When Mg$_{2}$AlNbO$_{6}$ in I4/m, no. 87 is calculated with DFT-PBEsol, the electron band mass is 0.38 m_0.
We ran DFT-PBEsol on Pt$_{3}$P$_{2}$ in P$\bar{4}$m2, no. 115 and found that its atomic volume is 15.4 Å³ per atom.
When hexagonal diamond Si in P6$_{3}$/mmc, no. 194 (+1% biaxial strain parallel to (11$\bar{2}$0)) is calculated with DFT-HSE06, the a-axis lattice constant is 3.855 angstrom, the c lattice constant is 6.393 angstrom, the ρ is 2.283 g cm⁻³, the average distance from each atom to its closest neighbor is 2.358 angstrom, the distance from silicon to the closest atom in its first coordination shell is 2.358 angstrom and the largest Si–ligand distance in the first coordination shell is 2.387 angstrom. In experiments on unstrained Si (α), the density is 2.33 g/cm³ (298 K). In experiments on unstrained Si (δ, hP4, P63/mmc), a = 3.8, c = 6.28 Å (metastable, decompressed from β-Si).
When In3Al3N2Sb4 in P3m1 is calculated with PET-MAD-S 1.6 (machine-learned potential), the softest optical mode frequency at q = 0 (negative if unstable) is -129.9 cm^-1.
When Hf$_{5}$Pt$_{3}$ in P$\bar{4}$m2, no. 115 is calculated with rev-vdW-DF2 (remark: doubtful: it includes the strain energy of another functional's geometry), the formation energy is -0.77 eV/atom.
We ran PET-MAD-S 1.6 (machine-learned potential) on CaAuCu$_{4}$ in F$\bar{4}$3m, no. 216 and found that its aggregate compressional wave velocity V$_{P}$ is 3.871 km/s, its aggregate shear-wave velocity V$_{S}$ is 2.029 km/s and its Debye temperature (elastic) is 275.1 K.
When ZrZnAg in I4mm, no. 107 is calculated with DFT-r2SCAN, the formation energy is -0.12 eV/atom.
We ran DFT-PBEsol on Pt$_{3}$IrSi$_{2}$ in Cm, no. 8 (remark: doubtful: it relaxed to a cell whose proportions differ from the given one's by over 8%) and found that its softest optical mode frequency at q = 0 (negative if unstable) is 111.0 cm^-1, its phonon contribution to the basal-plane electrical resistivity at 300 K is 3.015 μΩ·cm, its phonon contribution to the c-axis resistivity at 300 K is 3.070 μΩ·cm, its dimensionless electron–phonon coupling λ$_{el}$-ph is 0.090 and its electronic mean free path ℓ at 300 K is 59.23 nm.